Relaxed structures from a DFT study of these cases:
- the reaction CuCl2* + NH3(g) → CuCl2(NH3)* at a top Cu atom (originally bonded to 3 O) on bare CuO(111)
- the reaction CuCl2(NH3)* + 2 H* (on O) → Cu vacancy holding 2 H + CuCl2(NH3)(g) at a top Cu atom (originally bonded to 3 O) on bare CuO(111)
- the reaction Cu* + 2 HCl(g) + NH3(g) → Cu vacancy holding 2 H + CuCl2(NH3)(g) at a top Cu atom (originally bonded to 3 O) on bare CuO(111)
- the etch reaction CuO(s) + 2 HCl(g) + NH3(g) → CuCl2(NH3)(g) + H2O(g) of bulk CuO (P21/c)
- a top Cu atom (originally bonded to 3 O) carrying 2 Cl (the surface has 2 H on its O atoms) on bare CuO(111)
- a top Cu atom (originally bonded to 3 O) carrying 2 Cl and 1 NH3 (the surface has 2 H on its O atoms) on bare CuO(111)

They can include metastable forms and reference structures, such as a clean host or a free molecule. Learned potentials proposed many of the starting structures, and made any amorphous part.

A slab (Cl2Cu64H5NO64), relaxed in r2SCAN+rVV10 with the first 32 atoms held:
136
Lattice="11.4928 0 0 -4.6043 12.0532 0 0 0 27.5" pbc="T T F"
O -0.957 4.084 6
O 1.908 4.104 6.036
O 4.789 4.084 6
O 7.654 4.104 6.036
O -3.258 10.11 6.002
O -0.391 10.13 6.024
O 2.489 10.11 6.002
O 5.355 10.13 6.024
Cu 0.477 5.282 6.406
Cu 3.379 5.284 6.414
Cu 6.224 5.282 6.406
Cu 9.125 5.284 6.414
Cu -1.823 11.306 6.404
Cu 1.077 11.31 6.412
Cu 3.924 11.306 6.404
Cu 6.823 11.31 6.412
Cu 1.653 2.388 6.542
Cu 4.533 2.367 6.522
Cu 7.399 2.388 6.542
Cu 10.28 2.367 6.522
Cu -0.644 8.418 6.542
Cu 2.236 8.392 6.523
Cu 5.103 8.418 6.542
Cu 7.982 8.392 6.523
O 1.373 0.529 6.86
O 4.236 0.52 6.859
O 7.12 0.529 6.86
O 9.982 0.52 6.859
O 1.934 6.548 6.859
O 7.68 6.548 6.859
O -0.93 6.558 6.861
O 4.816 6.558 6.861
O 10.322 2.583 8.442
O 2.294 8.609 8.439
O 8.049 8.614 8.435
O 1.675 2.564 8.464
O 4.572 2.558 8.455
O 7.427 2.558 8.464
O -0.601 8.579 8.468
O 5.148 8.589 8.461
Cu 1.404 0.711 8.816
Cu 4.265 0.712 8.846
Cu 7.141 0.704 8.812
Cu 10.019 0.742 8.812
Cu -0.887 6.747 8.845
Cu 4.861 6.749 8.819
Cu 1.982 6.787 8.823
Cu 7.742 6.787 8.817
Cu 0.266 3.794 8.885
Cu 3.116 3.764 8.861
Cu 6.011 3.781 8.877
Cu 8.861 3.772 8.858
Cu -2.008 9.798 8.929
Cu 0.825 9.776 8.904
Cu 3.734 9.804 8.895
Cu 6.583 9.789 8.873
O 4.556 4.947 9.336
O 1.705 4.98 9.342
O 7.445 4.978 9.331
O -1.195 4.95 9.362
O 2.271 10.948 9.37
O -3.473 10.961 9.362
O -0.581 10.963 9.439
O 5.165 10.987 9.362
O 1.442 1.037 10.724
O 7.18 1.026 10.719
O 4.936 7.068 10.738
O 4.288 0.964 10.799
O 10.042 0.994 10.753
O -0.799 7.045 10.783
O 7.815 7.047 10.754
O 2.029 7.059 10.777
Cu -0.018 2.184 11.194
Cu 2.879 2.201 11.223
Cu 5.716 2.179 11.187
Cu 8.616 2.196 11.212
Cu 4.622 5.264 11.244
Cu -1.136 5.238 11.277
Cu 1.745 5.236 11.268
Cu 7.492 5.23 11.258
Cu -2.246 8.242 11.296
Cu 3.473 8.224 11.255
Cu 6.401 8.238 11.267
Cu 0.612 8.265 11.311
Cu 5.221 11.239 11.303
Cu -3.403 11.282 11.268
Cu 2.33 11.276 11.269
Cu -0.532 11.183 11.426
O 4.31 3.414 11.629
O 7.15 3.386 11.64
O 10.051 3.385 11.639
O 1.414 3.398 11.653
O 4.925 9.408 11.694
O 7.809 9.458 11.74
O -0.817 9.374 11.818
O 2.08 9.439 11.808
O -1.101 5.344 13.238
O 7.514 5.434 13.207
O 1.83 5.468 13.224
O 4.677 5.472 13.203
O -3.296 11.563 13.168
O 2.376 11.618 13.172
O 5.295 11.476 13.259
O -0.369 11.654 13.33
Cu 10.142 3.504 13.567
Cu 1.534 3.628 13.57
Cu 7.238 3.614 13.561
Cu 4.423 3.65 13.553
Cu 4.982 9.638 13.601
Cu -0.122 0.691 13.708
Cu 8.474 0.707 13.705
Cu 2.719 0.797 13.654
Cu 5.627 0.828 13.678
Cu 3.293 6.708 13.687
Cu 6.113 6.736 13.652
Cu -3.447 9.658 13.655
Cu 1.975 9.799 13.692
Cu 0.334 6.538 13.77
Cu 8.963 6.591 13.779
O 7.589 7.858 13.99
O 1.291 1.932 14.128
O 4.695 7.914 14.125
O 9.937 1.828 14.174
O 7.064 1.916 14.167
O 4.22 1.974 14.179
O 1.774 7.871 14.204
O -1.062 7.43 14.643
H -1.099 8.393 14.713
H 1.743 8.001 15.166
Cu -0.616 11.169 15.228
Cl -2.534 10.047 15.692
Cl 1.541 10.337 15.829
H 4.066 1.395 16.255
N 3.929 0.498 16.72
H 3.036 0.515 17.199
H 4.663 0.371 17.407

A slab (Cl2Cu64H5NO64), relaxed in r2SCAN+rVV10 with the first 32 atoms held:
136
Lattice="11.4928 0 0 -4.6043 12.0532 0 0 0 27.5" pbc="T T F"
O -0.957 4.084 6
O 1.908 4.104 6.036
O 4.789 4.084 6
O 7.654 4.104 6.036
O -3.258 10.11 6.002
O -0.391 10.13 6.024
O 2.489 10.11 6.002
O 5.355 10.13 6.024
Cu 0.477 5.282 6.406
Cu 3.379 5.284 6.414
Cu 6.224 5.282 6.406
Cu 9.125 5.284 6.414
Cu -1.823 11.306 6.404
Cu 1.077 11.31 6.412
Cu 3.924 11.306 6.404
Cu 6.823 11.31 6.412
Cu 1.653 2.388 6.542
Cu 4.533 2.367 6.522
Cu 7.399 2.388 6.542
Cu 10.28 2.367 6.522
Cu -0.644 8.418 6.542
Cu 2.236 8.392 6.523
Cu 5.103 8.418 6.542
Cu 7.982 8.392 6.523
O 1.373 0.529 6.86
O 4.236 0.52 6.859
O 7.12 0.529 6.86
O 9.982 0.52 6.859
O 1.934 6.548 6.859
O 7.68 6.548 6.859
O -0.93 6.558 6.861
O 4.816 6.558 6.861
O 10.323 2.588 8.44
O 2.287 8.613 8.437
O 8.041 8.611 8.437
O 1.678 2.561 8.464
O 4.577 2.558 8.451
O 7.432 2.562 8.464
O -0.609 8.588 8.473
O 5.139 8.588 8.462
Cu 1.394 0.712 8.818
Cu 4.26 0.715 8.841
Cu 7.138 0.712 8.817
Cu 10.01 0.748 8.811
Cu -0.881 6.748 8.84
Cu 4.865 6.745 8.825
Cu 1.993 6.779 8.811
Cu 7.735 6.779 8.812
Cu 0.269 3.792 8.888
Cu 3.121 3.761 8.864
Cu 6.014 3.781 8.884
Cu 8.866 3.775 8.866
Cu -2.019 9.808 8.916
Cu 0.823 9.783 8.904
Cu 3.726 9.81 8.895
Cu 6.573 9.789 8.874
O 4.56 4.944 9.349
O 1.709 4.973 9.341
O 7.447 4.973 9.344
O -1.186 4.955 9.368
O -3.483 10.961 9.362
O 2.265 10.961 9.365
O 5.159 10.993 9.358
O -0.589 10.961 9.463
O 1.421 1.039 10.727
O 7.162 1.04 10.726
O 10.018 1.009 10.749
O 2.071 7.033 10.747
O 7.8 7.033 10.75
O 4.953 7.064 10.742
O 4.272 0.999 10.783
O -0.793 7.068 10.777
Cu -0.041 2.19 11.201
Cu 2.855 2.214 11.233
Cu 5.701 2.197 11.2
Cu 8.601 2.209 11.225
Cu 3.494 8.226 11.244
Cu 1.751 5.221 11.274
Cu 7.476 5.224 11.277
Cu -1.131 5.255 11.29
Cu 4.614 5.269 11.267
Cu -2.273 8.212 11.255
Cu 0.68 8.22 11.296
Cu 6.4 8.243 11.271
Cu -3.432 11.286 11.272
Cu 2.318 11.288 11.273
Cu 5.202 11.253 11.301
Cu -0.54 11.266 11.431
O 4.291 3.424 11.65
O 10.035 3.409 11.645
O 1.388 3.393 11.662
O 7.136 3.39 11.663
O 4.935 9.419 11.686
O 7.83 9.448 11.734
O 2.097 9.452 11.744
O -0.799 9.404 11.856
H -0.841 9.235 12.827
O 1.808 5.421 13.229
O 7.489 5.43 13.235
O 4.641 5.476 13.231
O -3.353 11.561 13.173
O 2.323 11.585 13.184
O -1.116 5.402 13.261
O 5.247 11.491 13.254
O -0.44 11.655 13.335
Cu 1.477 3.606 13.588
Cu 7.202 3.606 13.585
Cu 10.11 3.552 13.575
Cu 4.385 3.656 13.574
Cu 4.946 9.649 13.597
Cu -0.177 0.706 13.712
Cu 8.418 0.704 13.7
Cu 2.661 0.8 13.683
Cu 5.58 0.805 13.701
Cu 0.354 6.634 13.674
Cu 8.938 6.65 13.682
Cu 3.236 6.742 13.658
Cu 6.069 6.727 13.665
Cu -3.528 9.667 13.675
Cu 1.971 9.695 13.676
O 1.762 7.843 13.932
O -1.087 7.877 14.033
O 7.539 7.857 13.98
O 9.877 1.859 14.134
O 4.671 7.928 14.099
O 1.234 1.918 14.186
O 7.009 1.905 14.176
O 4.178 1.969 14.186
H -1.132 8.265 14.918
Cu -0.688 11.136 15.263
Cl -2.656 10.071 15.734
Cl 1.391 10.258 15.776
H 4.039 1.384 16.246
N 3.86 0.499 16.72
H 2.957 0.556 17.177
H 4.574 0.353 17.425

A slab (Cl2Cu64H5NO64), relaxed in r2SCAN+rVV10 with the first 32 atoms held:
136
Lattice="11.4928 0 0 -4.6043 12.0532 0 0 0 27.5" pbc="T T F"
O -0.957 4.084 6
O 1.908 4.104 6.036
O 4.789 4.084 6
O 7.654 4.104 6.036
O -3.258 10.11 6.002
O -0.391 10.13 6.024
O 2.489 10.11 6.002
O 5.355 10.13 6.024
Cu 0.477 5.282 6.406
Cu 3.379 5.284 6.414
Cu 6.224 5.282 6.406
Cu 9.125 5.284 6.414
Cu -1.823 11.306 6.404
Cu 1.077 11.31 6.412
Cu 3.924 11.306 6.404
Cu 6.823 11.31 6.412
Cu 1.653 2.388 6.542
Cu 4.533 2.367 6.522
Cu 7.399 2.388 6.542
Cu 10.28 2.367 6.522
Cu -0.644 8.418 6.542
Cu 2.236 8.392 6.523
Cu 5.103 8.418 6.542
Cu 7.982 8.392 6.523
O 1.373 0.529 6.86
O 4.236 0.52 6.859
O 7.12 0.529 6.86
O 9.982 0.52 6.859
O 1.934 6.548 6.859
O 7.68 6.548 6.859
O -0.93 6.558 6.861
O 4.816 6.558 6.861
O 4.56 2.572 8.448
O 10.312 2.589 8.442
O 2.294 8.606 8.441
O 8.046 8.613 8.437
O 1.664 2.565 8.467
O 7.415 2.563 8.463
O -0.605 8.583 8.464
O 5.148 8.586 8.463
Cu 1.386 0.712 8.823
Cu 4.249 0.723 8.824
Cu 7.13 0.708 8.807
Cu 10.006 0.748 8.81
Cu -0.885 6.748 8.837
Cu 4.86 6.748 8.828
Cu 1.984 6.784 8.831
Cu 7.738 6.785 8.82
Cu 0.257 3.796 8.892
Cu 3.103 3.769 8.867
Cu 6 3.789 8.878
Cu 8.85 3.776 8.859
Cu -2.013 9.802 8.923
Cu 0.824 9.778 8.893
Cu 3.733 9.801 8.897
Cu 6.581 9.789 8.88
O 4.544 4.951 9.346
O 7.435 4.979 9.34
O -1.204 4.953 9.362
O 1.694 4.982 9.362
O 2.268 10.95 9.362
O -3.475 10.961 9.376
O -0.584 10.969 9.422
O 5.163 10.99 9.355
O 1.398 1.04 10.736
O 7.145 1.035 10.711
O 4.247 0.988 10.754
O 10 1.007 10.75
O 7.816 7.043 10.758
O -0.79 7.055 10.767
O 2.038 7.059 10.79
O 4.943 7.059 10.751
Cu -0.059 2.191 11.208
Cu 2.835 2.207 11.222
Cu 5.677 2.189 11.171
Cu 8.578 2.209 11.212
Cu 1.719 5.24 11.294
Cu 7.469 5.23 11.272
Cu -1.156 5.254 11.274
Cu 4.598 5.257 11.259
Cu 3.485 8.23 11.271
Cu 6.404 8.241 11.27
Cu -2.242 8.252 11.263
Cu 0.626 8.278 11.288
Cu 5.195 11.243 11.292
Cu -3.406 11.281 11.29
Cu 2.296 11.284 11.255
Cu -0.533 11.217 11.39
O 4.267 3.41 11.634
O 1.373 3.403 11.674
O 7.111 3.387 11.651
O 10.013 3.403 11.655
O 4.938 9.41 11.697
O 7.833 9.453 11.746
O -0.808 9.396 11.785
O 2.076 9.453 11.812
O -1.15 5.4 13.244
O 4.627 5.421 13.229
O 7.484 5.418 13.234
O -3.338 11.544 13.204
O 5.243 11.531 13.23
O 2.325 11.649 13.153
O -0.383 11.687 13.225
O 1.76 5.466 13.269
H -1.02 8.614 13.529
Cu 1.504 3.61 13.593
Cu 4.39 3.587 13.567
Cu 7.175 3.598 13.575
Cu 10.105 3.56 13.577
Cu 8.92 6.681 13.648
Cu 4.942 9.661 13.641
Cu -0.145 0.713 13.72
Cu 2.723 0.732 13.685
Cu 8.43 0.749 13.682
Cu 5.57 0.793 13.69
Cu 0.285 6.629 13.676
Cu 3.244 6.679 13.692
Cu 6.046 6.695 13.658
Cu 7.722 9.686 13.675
Cu 2.136 9.807 13.706
O 7.497 7.843 13.961
O 1.303 1.906 14.138
O -1.106 7.836 14.122
O 4.638 7.882 14.075
O 4.21 1.91 14.216
O 6.989 1.897 14.199
O 9.907 1.877 14.208
O 1.758 7.917 14.201
H 1.753 7.991 15.168
Cu 4.82 10.866 15.737
Cl 6.959 10.304 15.786
Cl 2.667 10.313 15.863
H 9.676 1.305 16.077
N 9.453 0.584 16.773
H 8.567 0.83 17.201
H 10.171 0.607 17.489
